First-principles data

formula, case, method, remark, solution energy (taking up rock-salt SrO and giving off monoclinic HfO2) [eV per Sr]
"slab model of the orthorhombic Pca21 Hf0.5Zr0.5O2 (010) surface (free-standing, 6 cation layers)", "polar axis c, Hf and Zr in alternate planes, 2×1 cell, bare, doped with 1 Sr for Hf and 1 O vacancy per 53 Å² cell, dopants in the middle layers", one-shot HSE06 on r²SCAN+rVV10 orbitals and geometries, not checked against measurements; includes a lasting rearrangement of the host; includes a rearrangement of a face, -0.025